Computed values

palladium nickel nitride Pd2Ni6N, (111)-oriented film, about 8 Å thick, orientation given in the ordered crystal's axes, with copper in place of the outermost nickel
functional: DFT-LDA
remark: doubtful
work function: 5.40 eV

CaZn in R-3m, (11-20) surface, 8.7 Å film
functional: HSE
work function: 3.20 eV

NbPt3 in Pmmn, (100) surface, 6.8 Å film
functional: r2SCAN+SOC
work function: 5.11 eV

EuHgPb in P63mc, (10-10) surface, 4.3 Å film
functional: PBEsol+SOC
work function: 3.79 eV

Nb3MoCN2 in #71, (100) surface plane, 10.9-Å-thick slab
functional: GGA-PBEsol
work function: 3.48 eV

IrCu intermetallic in #12, (010) surface plane, 8.0-Å-thick slab
functional: HSE
work function: 4.61 eV

V2CAs2 in R-3m, sheet, 1 layer
functional: vdW-DF-cx
work function: 5.16 eV

MgSc3Ni2 intermetallic in #123, (110) surface plane, 4.4-Å-thick slab
functional: DFT-LDA
work function: 3.36 eV

Hf2Ta3 intermetallic in #12, (001) surface plane, 8.7-Å-thick slab
functional: HSE
work function: 3.37 eV

CrIr2 intermetallic in #189, (10-10) surface plane, 6.2-Å-thick slab
functional: r²SCAN
remark: doubtful
work function: 4.99 eV

hafnium titanium nickel silicide HfTiNiSi2 in #119, (100) surface plane, 5.7-Å-thick slab
functional: GGA-PBEsol
work function: 4.12 eV

Mn2FeSn in F-43m, (110) surface, 8.4 Å film
functional: GGA-PBEsol
work function: 4.47 eV

PtCu2 intermetallic in #141, (101) surface plane, 10.9-Å-thick slab
functional: GGA-PBEsol
work function: 5.10 eV

rock-salt GaN in #225, (110) surface plane, 4.5-Å-thick slab
functional: r²SCAN
remark: doubtful
work function: 4.87 eV
experimental value: GaN (P63mc): work function = 4.1 eV

Cu3Au-type TiIr3, (311) surface plane, 5.8-Å-thick slab
functional: HSE
work function: 4.44 eV

silver tin antimonide AgSn2Sb in #166, (11-20) surface plane, 8.4-Å-thick slab
functional: DFT-LDA
work function: 4.56 eV

Co4PtNi in P6/mmm, (11-20) surface, 4.0 Å film
functional: r²SCAN
work function: 4.90 eV

NiZn2Al6 intermetallic in #189, (10-10) surface plane, 11.9-Å-thick slab
functional: r²SCAN
work function: 4.49 eV

Y3RhGa3Sn2, (10-10) film, about 12 Å thick (on the ordered crystal's own axes)
functional: SG4
work function: 3.31 eV

Pt2Au intermetallic in #139, (110) surface plane, 9.9-Å-thick slab
functional: r2SCAN+SOC
work function: 5.58 eV

Y2NiIn intermetallic in #123, (110) surface plane, 9.6-Å-thick slab
functional: DFT-LDA
work function: 3.56 eV

SrMgPd intermetallic in #62, (100) surface plane, 7.5-Å-thick slab
functional: r²SCAN
work function: 3.57 eV

β-MoGe2, (100) surface plane, 9.9-Å-thick slab
functional: DFT-LDA
work function: 4.87 eV

Ti4Nb2CN5 in #12, (100) surface plane, 4.5-Å-thick slab
functional: GGA-PBEsol
work function: 3.25 eV